Task: estimate the transition-state theory on r2SCAN+rVV10 with PBEsol's prefactor result for Pd/Rh(111) (single adatom) (remark: this method missed its lab check on barriers; the slab's magnetism may be an artefact; only a scale, as the barrier is under 3 kT).
Answer: hop frequency per pathway in the easiest direction at 250 °C 8.8e+10 s⁻¹ and hop frequency per pathway in the easiest direction at 400 °C 1.7e+11 s⁻¹